Calculated properties

RPBE+D4 gives the coincidence interface of Mo(110) with two sheets of graphene (matched at 16:22 surface cells, rotated by 6.2°, graphene strained by -0.1% and -2.6%) (remark: not checked against measurements; an idealized interface; a lower structure may exist; its dispersion energy is unsure) a W_sep, cleavage plane in Mo behind its interfacial layer of 7.05 J/m2.
RPBE gives the coincidence interface of Mo(110) with N-terminated WC-type TaN(0001) (matched at 15:14 surface cells, rotated by 0.4°, TaN strained by 1.4% and -0.7%) (remark: not checked against measurements; an idealized interface) a W_sep, cleavage plane in Mo behind its interfacial layer of 5.21 J/m2.
RPBE gives the coincidence interface of Mo(110) with Ti-terminated TiN(111) (matched at 14:13 surface cells, rotated by 0.8°, TiN strained by 0.2% and -2.7%) (remark: not checked against measurements; an idealized interface) a W_sep, cleavage plane in Mo behind its interfacial layer of 5.29 J/m2.
r2SCAN predicts that the coincidence interface of Mo(110) with Si-terminated 3C-SiC(111) (matched at 6:5 surface cells, rotated by 19.5°, SiC strained by 2.3% and 0.2%) (remark: not checked against measurements; an idealized interface; its electronic or magnetic state is unsure) has a W_sep, cleavage plane in Mo behind its interfacial layer of 5.89 J/m2.